Calculations on the K vacancy (V_{K}) in K4B10O19H4 in C2/c (at (0.22, 0.39, 0.35), Wyckoff 8f) with r2SCAN with HSE06 band edges (remark: further charges may be stable) yield a 0–0 transition energy for electron capture starting from charge state 0 of 4.69 eV, a Franck–Condon shift for electron capture at charge 0 of 2.40 eV, a mean phonon energy ħω for electron capture at q = 0 of 123 meV, a lower bound on the HR factor for electron capture at charge 0 of 19.5, a classical NMP barrier (e⁻ capture, initial charge state 0) of 0.55 eV and an emission peak energy for radiative electron capture in charge state 0 of 2.29 eV. With r2SCAN with HSE06 band edges, we obtain for Ga on the Ag site (Ga_{Ag}) in AlGaAg2S4 in I-4 (Wyckoff position 2a (0, 0, 0)) (remark: further charges may be stable) a ZPL position for hole capture by a center of charge +1 of 1.43 eV, a Franck–Condon relaxation energy on hole trapping by the +1 charge state of 0.71 eV, an average vibrational quantum for hole capture by a center of charge +1 of 30 meV, a lower limit on the Huang–Rhys factor for hole capture by a center of charge +1 of 23.4, a classical hole capture barrier from the configuration coordinate diagram (initial charge +1) of 0.18 eV and a free-to-bound emission peak (radiative hole capture, initial q = +1) of 0.72 eV. With r2SCAN with HSE06 band edges, we obtain for the Na vacancy (V_{Na}) in Na8GeAs4 in Fd-3m (direct coordinates 0 0 0, Wyckoff symbol 16c) (remark: further charges may be stable) a 0–0 transition energy for electron capture starting from charge state 0 of 0.32 eV, a Franck–Condon shift for electron capture at charge 0 of 0.23 eV, a mean phonon energy ħω for electron capture at q = 0 of 21 meV, a lower bound on the HR factor for electron capture at charge 0 of 11.0 and a classical NMP barrier (e⁻ capture, initial charge state 0) of 0.01 eV. With r2SCAN with HSE06 band edges, we obtain for Cu on the Ag site (Cu_{Ag}) in Cu2AgPS4 in I-42m a ZPL position for hole capture by a center of charge -2 of 2.12 eV, a Franck–Condon relaxation energy on hole trapping by the -2 charge state of 0.45 eV, an average vibrational quantum for hole capture by a center of charge -2 of 31 meV, a classical hole capture barrier from the configuration coordinate diagram (initial charge -2) of 1.58 eV, a free-to-bound emission peak (radiative hole capture, initial q = -2) of 1.68 eV and a luminescence band width at room temperature for capture of a hole by the defect with charge -2 of 0.38 eV. Calculations on interstitial O in K3NaTh2O6 in C2/c with r2SCAN with HSE06 band edges (remark: further charges may be stable) yield a ZPL position for hole capture by a center of charge -2 of 2.75 eV, a Franck–Condon relaxation energy on hole trapping by the -2 charge state of 1.30 eV, a free-to-bound emission peak (radiative hole capture, initial q = -2) of 1.45 eV and a luminescence band width at room temperature for capture of a hole by the defect with charge -2 of 0.64 eV. Calculations on the Y vacancy (V_{Y}) in YSrF5 in C2/c with r2SCAN with HSE06 band edges yield a 0–0 transition energy for electron capture starting from charge state -2 of 6.76 eV, a Franck–Condon shift for electron capture at charge -2 of 2.91 eV, a mean phonon energy ħω for electron capture at q = -2 of 52 meV, a lower bound on the HR factor for electron capture at charge -2 of 55.9, a classical NMP barrier (e⁻ capture, initial charge state -2) of 1.28 eV and an emission peak energy for radiative electron capture in charge state -2 of 3.85 eV. Calculations on substitutional Se on the P site (Se_{P}) in 2-manganese tetraphosphide (Wyckoff 2i, at 0.3 0.65 0.42 in direct coordinates) with r2SCAN with HSE06 band edges (remark: further charges may be stable) yield a ZPL position for hole capture by a center of charge 0 of 1.11 eV, a Franck–Condon relaxation energy on hole trapping by the 0 charge state of 0.31 eV, an average vibrational quantum for hole capture by a center of charge 0 of 39 meV, a lower limit on the Huang–Rhys factor for hole capture by a center of charge 0 of 7.8, a classical hole capture barrier from the configuration coordinate diagram (initial charge 0) of 0.53 eV and a free-to-bound emission peak (radiative hole capture, initial q = 0) of 0.81 eV. Calculations on substitutional Cl on the S site (Cl_{S}) in CuSrSF in P4/nmm with r2SCAN with HSE06 band edges yield a ZPL position for hole capture by a center of charge -1 of 1.87 eV, a Franck–Condon relaxation energy on hole trapping by the -1 charge state of 0.70 eV, an average vibrational quantum for hole capture by a center of charge -1 of 24 meV, a lower limit on the Huang–Rhys factor for hole capture by a center of charge -1 of 28.6, a classical hole capture barrier from the configuration coordinate diagram (initial charge -1) of 0.50 eV and a free-to-bound emission peak (radiative hole capture, initial q = -1) of 1.18 eV.